formula, symmetry, system, theory, remark, result
tetragonal ordered Zr₀.₅Ti₀.₅NiGe₂, P4mm, at 20 GPa, DFT (PBEsol), -, DOS within ~0.2 eV of E_F 0.625 states/eV per atom
monoclinic In₃AlN₃As, Cm, -, HSE06 hybrid DFT, -, DOS within ~0.2 eV of E_F 0.068 states/eV per atom
NiAs-type AlAs, P6₃/mmc, "+2% uniaxial strain along [0001], other dimensions held", DFT-LDA, -, DOS within ~0.2 eV of E_F 0.228 states/eV per atom; ⟨v_F⟩ 6.234 10⁵ m/s; energy difference ΔE with respect to the unstrained lattice 3.404 meV per atom; uniaxial stress (tension positive) 2.974 GPa
orthorhombic TiWPtAl₃, Amm2, -3% uniaxial strain along [010], AM05, -, DOS within ~0.2 eV of E_F 0.322 states/eV per atom
tetragonal Ga₄AlN₄As, I4̄m2, -, HSE12, -, DOS within ~0.2 eV of E_F 0.035 states/eV per atom
La3AuGa2, P4/mmm, -, r2SCAN+D3(BJ)-ATM, doubtful, DOS within ~0.2 eV of E_F 0.852 states/eV per atom
orthorhombic TaAl₂, Cmmm, -, MN15-L, -, DOS within ~0.2 eV of E_F 0.421 states/eV per atom
tetragonal MnAl, P4/mmm, at 15 GPa, HISS, "doubtful: the cells may differ in a second way, such as a distortion that only some of them made, so their differences needn't come from the stated change", DOS within ~0.2 eV of E_F 0.258 states/eV per atom
tetragonal TiCoPtGa, I4̄m2, at 4 GPa, TM, -, DOS within ~0.2 eV of E_F 0.328 states/eV per atom; ⟨v_F⟩ 2.402 10⁵ m/s
orthorhombic MgIrZn, Imma, -, rSCAN, -, DOS within ~0.2 eV of E_F 0.520 states/eV per atom
tetragonal ScPtCo₂, P4/mmm, at 10 GPa, mBEEF, -, DOS within ~0.2 eV of E_F 0.393 states/eV per atom; ⟨v_F⟩ 3.890 10⁵ m/s; degree of spin polarisation around E_F -74.60 %; maximum local spin moment 1.579 Bohr magnetons
NbNi4Ga, C2/m, +2% biaxial strain in the (010) plane, r2SCAN-L, -, DOS within ~0.2 eV of E_F 0.763 states/eV per atom
hexagonal YAlGa, P6̄m2, -, HISS, -, DOS within ~0.2 eV of E_F 0.368 states/eV per atom; ⟨v_F⟩ 7.446 10⁵ m/s
rhombohedral CaZrBi₂, R3̄m, -1.2% uniaxial strain along [1-100], HSE06 hybrid DFT, -, DOS within ~0.2 eV of E_F 0.188 states/eV per atom; ⟨v_F⟩ 6.432 10⁵ m/s; energy difference ΔE with respect to the unstrained lattice 0.759 meV per atom; uniaxial stress (tension positive) -0.677 GPa
tetragonal YTiWIr₂, I4̄m2, -, DFT-LDA, -, DOS within ~0.2 eV of E_F 0.659 states/eV per atom
Sn2Ge3, Imma, -, AM05, -, DOS within ~0.2 eV of E_F 0.091 states/eV per atom
SrMgCu2Ga2, P-3m1, -, r2SCAN+SOC, -, DOS within ~0.2 eV of E_F 0.348 states/eV per atom
hexagonal TaNi₅, P6̄2m, -3% uniaxial strain along [0001], optB86b-vdW, "doubtful: the average over energy may be far from the value at the Fermi level itself, and can even change the other way", DOS within ~0.2 eV of E_F 0.737 states/eV per atom
cubic Co₇Al, Fm3̄m, +0.75% uniaxial strain along [001], PBEsol+SOC, -, DOS within ~0.2 eV of E_F 1.394 states/eV per atom; maximum local spin moment 1.579 Bohr magnetons; maximum absolute local orbital moment 0.080 Bohr magnetons
MgIr2Sn2, P-3m1, "+1.5% biaxial strain in the (11-20) plane, other dimensions held", LDA (VWN), -, DOS within ~0.2 eV of E_F 0.422 states/eV per atom
Sc2Ru3Ga, Cmmm, on the lattice of Sc2Ru3Sn, WC, -, DOS within ~0.2 eV of E_F 1.019 states/eV per atom
rhombohedral ordered Si₀.₅Sn₀.₅, R3̄m, -1% uniaxial strain along [0001], DFT-LDA, -, DOS within ~0.2 eV of E_F 0.220 states/eV per atom
orthorhombic MgHg₂S₃, Immm, -, DFT-LDA, -, DOS within ~0.2 eV of E_F 0.282 states/eV per atom
rhombohedral PdAuCu₂, R3m, -, HSE06 hybrid DFT, -, DOS within ~0.2 eV of E_F 0.277 states/eV per atom; ⟨v_F⟩ 10.36 10⁵ m/s